HSE06 gives the (100) surface of Hf2Co2Au (P4/mbm) (3.5 Å film) a net magnetic moment of 0.20 μB/atom. PBEsol gives Hf$_2$Zr$_2$Ir$_2$CoNi (P$\bar{4}$m2) a net magnetic moment of 0.11 μB/atom. LDA (VWN) gives a (0001)-oriented slab of FeCo$_4$ (about 8 Å thick ({111} on the underlying cubic axes), with Mn for the outermost Co) a net magnetic moment of 2.25 μB/atom. PBEsol predicts that a (100)-oriented GdZnAsO surface (P4/nmm) (3.9 Å film) has a net magnetic moment of 1.75 μB/atom. r²SCAN gives a (001)-oriented UAsS surface (P4/nmm) (7.9 Å film) a net magnetic moment of 0.87 μB/atom. r²SCAN predicts that a (100)-oriented FeIr$_2$Pt surface (I$\bar{4}$m2) (7.6 Å film) has a net magnetic moment of 0.99 μB/atom. BLYP gives NaRuF6 (C2, #5) a net magnetic moment of 0.38 μB/atom. r2SCAN+rVV10 gives the (101) surface of Co4Pt5Cu (P4/mmm) (10.6 Å film) a net magnetic moment of 1.03 μB/atom. r²SCAN gives a (110)-oriented V$_4$GaGe surface (P4/mmm) (8.9 Å film) a net magnetic moment of 0.56 μB/atom. PBEsol predicts that MgMn$_4$ZnSe$_6$ (Amm2) has a net magnetic moment of 1.64 μB/atom. r²SCAN predicts that the (110) surface of Hf5Mn4Ru (P4/mmm) (4.4 Å film) has a net magnetic moment of 1.03 μB/atom. LDA gives the (10-10) surface of NiCu5 (P-3m1) (6.5 Å film) a net magnetic moment of 0.05 μB/atom. LDA predicts that the (010) surface of CoCrP2 (P21/m) (6.1 Å film) has a net magnetic moment of 0.18 μB/atom. r²SCAN gives a (010)-oriented slab of Ti$_5$TaCo$_6$ (about 12 Å thick ({110} on the underlying cubic axes)) (remark: doubtful) a net magnetic moment of 0.31 μB/atom. HSE06 predicts that Ti$_2$V$_2$GaS$_8$ (Imm2) has a net magnetic moment of 0.38 μB/atom. LDA predicts that a (001)-oriented FePt$_2$ surface (I4/mmm) (17.0 Å film) has a net magnetic moment of 1.21 μB/atom. r2SCAN+SOC gives ZrCoC (P$\bar{6}$2m) a net magnetic moment of 0.38 μB/atom. r2SCAN+rVV10 predicts that a (110)-oriented TaMnCo$_2$ surface (Fm$\bar{3}$m) (8.3 Å film) has a net magnetic moment of 1.44 μB/atom. HSE06 predicts that La2CoNiO5 (P-1) has a net magnetic moment of 0.33 μB/atom. r²SCAN gives the (110) surface of Fe3Pt2Ni (P4/mmm) (5.6 Å film) a net magnetic moment of 1.87 μB/atom. LDA predicts that a (100)-oriented UCuSb$_2$ surface (P4/nmm) (8.6 Å film) has a net magnetic moment of 0.55 μB/atom. HSE06 gives a (111)-oriented L12 USn$_3$ surface (10.5 Å film) (remark: not the ground state; doubtful) a net magnetic moment of 0.67 μB/atom. PBEsol predicts that the (10-10) surface of CoPdSn2 (P-3m1) (3.4 Å film) has a net magnetic moment of 0.28 μB/atom. r²SCAN gives a (001)-oriented YMnGe surface (P4/nmm) (14.3 Å film) a net magnetic moment of 1.26 μB/atom. PBEsol+SOC predicts that a (111)-oriented RhNi$_3$ surface (Pm$\bar{3}$m) (4.1 Å film) has a net magnetic moment of 0.80 μB/atom. optPBE-vdW gives Sc$_2$TaCo$_3$ (P4/mmm) a net magnetic moment of 0.26 μB/atom. r²SCAN predicts that a (11$\bar{2}$0)-oriented Eu$_2$H$_3$Br surface (P$\bar{3}$m1) (5.9 Å film) has a net magnetic moment of 2.33 μB/atom. HSE06 predicts that a (110)-oriented Mn$_4$FePtNi$_4$ surface (P4/m) (14.1 Å film) (remark: doubtful: the cells may differ in a second way, such as a distortion that only some of them made, so their differences needn't come from the stated change) has a net magnetic moment of 2.33 μB/atom. PBEsol gives a (111) film of Pt (about 9 Å thick, with Co for the outermost Pt) a net magnetic moment of 1.16 μB/atom. PBEsol predicts that a (110)-oriented CrNi$_5$ surface (P4/mmm) (5.2 Å film) (remark: doubtful) has a net magnetic moment of 0.57 μB/atom. HSE06 predicts that a (110)-oriented MgNbCo$_2$ surface (P4/mmm) (4.3 Å film) has a net magnetic moment of 0.37 μB/atom. r²SCAN predicts that a (11$\bar{2}$0)-oriented Rb$_2$RhF$_6$ surface (P$\bar{3}$m1) (5.9 Å film) has a net magnetic moment of 0.11 μB/atom.